First-principles data

tetragonal ZnTa8 (110) in I4/mmm, No. 139 (t_film = 13.6 Å) was studied in vdW-DF2 (remark: doubtful: it includes the strain energy of another functional's geometry), where its E_surf equals 2.11 J/m^2.
rhombohedral SnAg6Mg8 (10-11) in R-3, No. 148 (t_film = 12.8 Å) was studied in r2SCAN meta-GGA, where its E_surf equals 0.97 J/m^2.
Within WC, tetragonal SnScSr (100) in P4/nmm, No. 129 (t_film = 9.5 Å) (remark: doubtful: it includes the strain energy of another functional's geometry) is found to have an E_surf of 0.90 J/m^2.
The (101) surface of PoGa2Se4 in I4/m (9.7 Å film) was studied in HSE06 hybrid DFT, where its E_surf equals 0.30 J/m^2.
monoclinic Zn2Ag2TeO6 (010) in C2/m, No. 12 (t_film = 13.8 Å) was studied in MACE-MPA-0 (machine-learned potential), where its E_surf equals 0.49 J/m^2.
tetragonal Al3CoRu2 (101) in P4/mmm, No. 123 (t_film = 8.4 Å) was studied in HISS (remark: doubtful: it includes the strain energy of another functional's geometry), where its E_surf equals 2.16 J/m^2.
tetragonal MoAgLiO4 (100) in I-4, No. 82 (t_film = 5.0 Å) was studied in HSE06 hybrid DFT, where its E_surf equals 0.24 J/m^2.
Within SevenNet-0 (machine-learned potential), hexagonal Ru3Sc3Ge2Si (10-10) in P-62m, No. 189 (t_film = 6.0 Å) is found to have an E_surf of 1.69 J/m^2.